Computed values

With MS2, we obtain for thallium bismuth telluride (TlBiTe2) (R-3m, rhombohedral) a theoretical band gap of 0.2 eV.

Calculations on the indium gallium aluminum oxide InGa2AlO6 (Cm, monoclinic) with HSE06@PBE yield a theoretical widest gap near the Fermi level of 3.996 eV and a theoretical gap between filled and empty levels of 3.996 eV.